| compound | space group | system | theory | result |
|---|---|---|---|---|
| B2NP | P3m1, No. 156 | [11-20], [1-100] shear strain component = +3.6% | PBEsol on HSE06 bands + SOC | hole mobility at room temperature averaged over x, y and z 547.3 cm²/(V s) |
| InAlPAs | P3m1, No. 156 | (0001) biaxial strain, ε = +2.4% | PET-MAD-S 1.6 (machine-learned potential) | strain energy Es 12.79 meV per atom; average in-plane stress (σxx + σyy)/2 (tensile > 0) 3.410 GPa |